Computed values

monoclinic HfO2 (space group No. 14), Ca–F complex (Ca_Hf–F_O), charge 0, spin 1/2, on the O site with 3 Hf at a mean 2.08 Å, about C1 symmetry, nucleus: Ca with 1 F at 2.23 Å and 6 O at 2.25 to 2.38 Å, part of the defect, 2.35 Å from the atom with the most spin | HSE06 hybrid DFT (remark: this charge is never the stable one) | Voronoi atomic spin population ρ: 0.015 electrons | s contribution to the site's PAW-sphere spin magnetisation: 0.004 electrons | PAW-sphere p spin population of the atom: 0.004 electrons | d-projected spin magnetization within the atom's PAW sphere: 0.006 electrons
zinc blende CSi, Si-site Mg (Mg_Si), 3C polytype, charge 0, spin 1, about C3v symmetry, nucleus: Si with 4 C at 1.89 Å, 3.43 Å from the atom with the most spin, mean of 3 alike | HSE06 hybrid DFT | Voronoi atomic spin population ρ: -0.001 electrons | PAW-sphere p spin population of the atom: -0.001 electrons | d-projected spin magnetization within the atom's PAW sphere: 0.001 electrons